monoclinic ZrO2 (space group P21/c), (001) surface, 5.2 Å film | PBEsol | electron affinity χ 3.16 eV; vs measured: ZrO2 (phase not stated): electron affinity = 2.4 eV